{"compound": "free-standing monolayer phosphorene with an Sb adatom", "method": "HSE06", "remark": "such sites, shapes and spins missed their lab check", "vertical distance of Sb above the outermost atomic plane, charge 0 [angstrom]": 1.73, "atomic charge of Sb by Bader partitioning, total charge 0 [e]": 0.28, "total spin magnetisation (q = -1) [μB]": 0.0, "nearest-neighbour Sb–P distance in charge state -1 [angstrom]": 2.39, "vertical distance of Sb above the outermost atomic plane, charge -1 [angstrom]": 1.71, "atomic charge of Sb by Bader partitioning, total charge -1 [e]": 0.15}